Simulation summary

Within PBEsol on r2SCAN geometries, cadmium diffusion by exchange with a vacancy in HfC (hafnium(IV) carbide) (Fm-3m) (Hf-substitutional, in a pair with V_Hf, rich limits at Δμ_i = 0 or zero vacancy formation energy, whichever is reached first, without other compounds) (remark: the same calculation in r2SCAN missed its lab check; a lower resting form isn't counted; a lower path may be missing; diffusion in real samples may be far faster) is found to have an activation energy of diffusion with equilibrium vacancies (Hf-rich) of 9.66 eV and an activation energy of diffusion with equilibrium vacancies (C-rich) of 8.44 eV.
Palladium diffusion by exchange with a vacancy in Hf (hafnium metal) (P63/mmc) (replacing hafnium, with a hafnium-site vacancy as its partner) was studied in PBEsol on r2SCAN geometries (remark: the same calculation in r2SCAN missed its lab check on differences between solutes), where its activation energy of diffusion with equilibrium vacancies equals 3.06 eV and its activation energy of diffusion at a fixed vacancy concentration equals 0.71 eV.
Tungsten diffusion by exchange with a vacancy in RuSi (ruthenium monosilicide) (Pm-3m) (Si-substitutional, in a pair with V_Si, rich limits at Δμ_i = 0 or zero vacancy formation energy, whichever is reached first, without other compounds) was studied in PBEsol on r2SCAN geometries (remark: the same calculation in r2SCAN missed its lab check; may not be converged with the cell's size; an upper bound; diffusion in real samples may be far faster), where its activation energy of diffusion with equilibrium vacancies (Ru-rich) equals 3.40 eV and its activation energy of diffusion with equilibrium vacancies (Si-rich) equals 4.32 eV.
Tantalum diffusion by exchange with a vacancy in RuAl (ruthenium monoaluminide) (Pm-3m) (initial Ta substitution on the Ru sublattice with an Ru vacancy, most stable pair places Ta on an Al site, chemical-potential bounds set by the pure elements or zero vacancy formation energy, no other compounds considered) was studied in PBEsol on r2SCAN geometries (remark: the same calculation in r2SCAN missed its lab check; an upper bound; diffusion in real samples may be far faster), where its activation energy of diffusion with equilibrium vacancies (Ru-rich) equals 3.90 eV and its activation energy of diffusion with equilibrium vacancies (Al-rich) equals 2.65 eV.
Cadmium diffusion by exchange with a vacancy in NiAl (nickel monoaluminide) (Pm-3m) (Al-substitutional, in a pair with V_Al, rich limits at Δμ_i = 0 or zero vacancy formation energy, whichever is reached first, without other compounds) was studied in r2SCAN meta-GGA (remark: this method missed its lab check; an upper bound; diffusion in real samples may be far faster), where its activation energy of diffusion with equilibrium vacancies (Ni-rich) equals 2.90 eV and its activation energy of diffusion with equilibrium vacancies (Al-rich) equals 3.96 eV.
Potassium diffusion by exchange with a vacancy in intermetallic OsAl (Pm-3m) (Os-substitutional, in a pair with V_Os, rich limits at Δμ_i = 0 or zero vacancy formation energy, whichever is reached first, without other compounds) was studied in r2SCAN meta-GGA (remark: this method missed its lab check; an upper bound; diffusion in real samples may be far faster), where its activation energy of diffusion with equilibrium vacancies (Os-rich) equals 3.87 eV and its activation energy of diffusion with equilibrium vacancies (Al-rich) equals 2.99 eV.
Within optB86b-vdW on r2SCAN geometries, tin diffusion by exchange with a vacancy in NbN (niobium(III) nitride) (P-6m2) (N-substitutional, in a pair with V_N, rich limits at Δμ_i = 0 or zero vacancy formation energy, whichever is reached first, without other compounds) (remark: the same calculation in r2SCAN missed its lab check; an upper bound; diffusion in real samples may be far faster) is found to have an activation energy of diffusion with equilibrium vacancies (Nb-rich) of 5.16 eV and an activation energy of diffusion with equilibrium vacancies (N-rich) of 7.83 eV.
Within RPBE on r2SCAN geometries, indium diffusion by exchange with a vacancy in VN (vanadium(III) nitride) (P-6m2) (at a V lattice site with a paired V vacancy, rich limits bounded by the pure elements or by spontaneously forming vacancies, no competing compounds included) (remark: the same calculation in r2SCAN missed its lab check; a structure wasn't relaxed in its final electronic state; diffusion in real samples may be far faster) is found to have an activation energy of diffusion with equilibrium vacancies (V-rich) of 5.83 eV and an activation energy of diffusion with equilibrium vacancies (N-rich) of 3.88 eV.